First-principles data

hexagonal TaS2(0001)/B1 CdO(100) by r2SCAN+rVV10 → shortest film–substrate distance 2.90 Å, interfacial dipole 1.08 eV
Fm-3m SrSe(100) on Fm-3m SrS(100) by r2SCAN+rVV10 → work of separation 1.06 J m-2, shortest film–substrate distance 3.05 Å, interfacial dipole 0.351 eV